Calculated properties

According to r2SCAN, Mn₂CoInC [#123] has an E_form of -0.03 eV atom⁻¹.
According to r2SCAN, CoNi5Ir2 [Pbam] has an E_form of 0.02 eV atom⁻¹.
At the r2SCAN level, Ba₃Ir₄Ge₁₆ [#139] shows an E_form of -0.39 eV atom⁻¹.
At the r2SCAN level, Ba₆Au₂Al [#71] shows an E_form of -0.40 eV atom⁻¹.